Simulation summary

compound	symmetry	system	theory	remark	result	observed
O4 Ti1 V1	I-4m2	-	DFT-HSE06	-	maximum local spin moment 0.893 μB	-
Ga2AlBAs4	R3m	-	DFT (LDA)	doubtful: the gap is so narrow that the bands may be inverted	average electron effective mass 0.11 m₀	-
rutile VO2	-	+2% biaxial strain in the (001) plane	DFT-PBEsol	-	unit-cell parameter a 4.631 Å; lattice constant c 2.767 Å; crystallographic density Dx 4.643 g cm⁻³; mean nearest-neighbor separation 1.909 Å; shortest O nearest-neighbour distance 1.909 Å; longest O–X distance (X = first-shell neighbor) 1.959 Å	unstrained VO2 (VO2 (R), rutile, P42/mnm): a = 4.53, c = 2.869 Å (polycrystal); unstrained VO2 (rutile, P42/mnm): density 4.67 g/cm³
PbGeSiO6	P2	-	r2SCAN0	-	calculated minimum direct band gap 4.089 eV	-
Al1 Co1	R-3m	+0.75% uniaxial strain along [11-20]	DFT-PBE	-	magnetic moment 0.32 μ_B/atom	-
wurtzite CuCl	P63mc	+2% biaxial strain in the (0001) plane, other dimensions held	DFT-PBE	-	calculated minimum direct band gap 0.469 eV	unstrained CuCl (γ, F-43m): band gap 3.39 eV
Br2 I2 Pb1 Sn1	R3m	-	DFT (LDA)	doubtful: it includes the strain energy of another functional's geometry	E_f -0.97 eV atom⁻¹	-
NiAs-type CrTe	P63/mmc	+1% biaxial strain in the (0001) plane	DFT-PBE	not the ground state	magnetic moment 0.00 μ_B/atom	unstrained CrTe (NiAs type, P63/mmc): saturation moment per atom 1.15 μB
Cd1 Cu1 O4 Pb2	P4/mmm	at 1.5 GPa	DFT (LDA)	-	cell volume per atom 15.4 Å3/atom	-
Nb4 Se8 V1	P63/mmc	at 4 GPa	DFT-r2SCAN	-	cell volume per atom 19.8 Å3/atom	-
C2 Hf1 W3	P63/mmc	+2% biaxial strain in the (0001) plane	WC	-	cell volume per atom 13.5 Å3/atom	-
Al1 Ga3 N3 Sb1	Pmm2	-	PET-OMAD-S (machine-learned potential)	without LO-TO splitting	maximum zone-center phonon frequency (no LO-TO splitting) 678 cm-1	-
Al1 Co2 Cu1 O4	C2/m	+0.75% biaxial strain in the (001) plane	DFT-PBE	-	calculated electronic band gap 0.00 eV	-
Nb1 W1	R-3m	-	DFT-PBEsol	-	electronic density of states near the Fermi level (within about 0.2 eV) 1.127 states/eV per atom; relative energy vs. the Cmmm polymorph 482.7 meV per atom	-
MgCd3SSe3	R3m	+5.4% shear strain between [1-100] and [11-20]	optB88-vdW	-	calculated electronic band gap 0.74 eV	-
inverse spinel Co2SnO4	Imma	-	HSE03	not the ground state	calculated electronic band gap 1.94 eV	-